1. Au6Pd5Ti (#65): r2SCAN bulk resistivity times mean free path along the axis where the product is largest 22.4 ×10⁻¹⁶ Ω m²
2. AlH6LiNa2 (#225): r2SCAN energy separation ΔE to the next valence band 2.29 eV
3. BaCoLa2S5 (#140): r2SCAN bulk-to-shear modulus ratio 1.79, vl 4.75 km s⁻¹, transverse sound velocity 2.69 km s⁻¹, vm 2.99 km s⁻¹, Debye temp. 308 K, κL,min 0.68 W/mK
4. BiCl2I (#12): r2SCAN shifted to the HSE06 gap + spin-orbit coupling principal refractive index at 589 nm (37° from a) 2.27, index of refraction at 589 nm for light polarized 48° from the c-axis 2.79, b-axis refractive index at 589 nm 2.85
5. barium manganese carbonate (#148): r2SCAN+U electron occupation of the 5p subshell per barium atom 6.0, occupied Ba 5p band center relative to the valence band maximum -11.58 eV, electron occupation of the 3d subshell per manganese atom 5.2, occupied Mn 3d band center relative to the valence band maximum -2.02 eV, electron occupation of the 2p subshell per carbon atom 1.4, occupied C 2p band center relative to the valence band maximum -6.89 eV
6. CoPt15Zn4 (#123): r2SCAN mean Bader charge on cobalt atoms 0.80 e, mean Bader charge on platinum atoms -0.27 e, mean Bader charge on zinc atoms 0.81 e
7. BaCaMg2Si2 (#164): r2SCAN Si-site Vzz 0.52 ×10²¹ V/m², asymmetry parameter η of the Si EFG tensor 0.00
8. Co2RhTi6 (#71): r2SCAN bulk resistivity times mean free path along the axis where the product is largest 26.9 ×10⁻¹⁶ Ω m², spin polarization of the current 2 %
9. Cr2MoO6Si (#1): r2SCAN+U electron occupation of the 2p subshell per oxygen atom 5.1, occupied O 2p band center relative to the valence band maximum -6.21 eV
10. Cu2Ga3Y (#191): r2SCAN Y-4d N(EF) per eV per Y atom 0.55, Cu-3d N(EF) per eV per Cu atom 0.073, Ga-4s N(EF) per eV per Ga atom 0.061, Ga-4p N(EF) per eV per Ga atom 0.17
11. CoO6SrW (#5): r2SCAN+U electron effective mass mn* (density of states) 14 m₀, effective DOS Nc (T = 300 K) 1.4e+21 cm⁻³, gap to the next-higher conduction band in the same spin channel 0.17 eV, hole mass 4.5 m₀, hole density-of-states effective mass 3.5 m₀, 300 K effective density of valence-band states NV 1.7e+20 cm⁻³
12. CsLaCoCl6 (C2): r2SCAN+U+rVV10 electron occupation of the 5p subshell per cesium atom 6.0, occupied Cs 5p band center relative to the valence band maximum -5.97 eV, electron occupation of the 5d subshell per lanthanum atom 1.5, electron occupation of the 4f subshell per lanthanum atom 0.2, occupied La 4f band center relative to the valence band maximum -0.90 eV, electron occupation of the 3d subshell per cobalt atom 7.2